DFT results

niobium gallium carbide (R3m, no. 160) / r2SCAN meta-GGA / c13 132.7 GPa / c33 309.6 GPa / c44 132.2 GPa / Voigt-Reuss-Hill Poisson ratio ν_VRH 0.247 / aggregate compressional wave velocity VP 6.686 km/s / aggregate shear-wave velocity VS 3.873 km/s
BaPtIrSi2 (I-4m2, no. 119), at the lattice parameters of BaPtIrGe2 / HSE06 hybrid DFT / calculated E_gap 0.00 eV
Ga2AlP3 (C222, no. 21) / PET-OMat-S (machine-learned potential) / Voigt–Reuss–Hill shear modulus 49.02 GPa / E_VRH 121.4 GPa / Voigt-Reuss-Hill Poisson ratio ν_VRH 0.238 / Vickers hardness predicted by an empirical model 7.403 GPa / aggregate compressional wave velocity VP 6.439 km/s / aggregate shear-wave velocity VS 3.776 km/s
C10H15N3O8 (P1) / DFT-LDA (remark: doubtful) / hole effective mass mh* harmonically averaged over directions 3.172 mₑ
Li8Cu (C2/m) / PET-OMat-S (machine-learned potential) / V/N 17.9 Å³ per atom
W2VTe4Se2 (P3m1, no. 156) / r2SCAN+rVV10 / volumetric mass density 8.120 g cm⁻³ / average nearest-neighbor distance 2.654 angstrom / a-axis length 3.479 angstrom / c lattice constant 21.20 angstrom / mean distance d_avg of the 6 nearest atoms from the V site 2.535 angstrom
Mn3B (Pnma, no. 62) / MACE-MPA-0 (machine-learned potential) (remark: without LO-TO splitting) / maximum zone-center phonon frequency (no LO-TO splitting) 560 cm-1
Ta2Co2SiGe (Pm, no. 6) / r2SCAN+rVV10 / E_f -0.04 eV/atom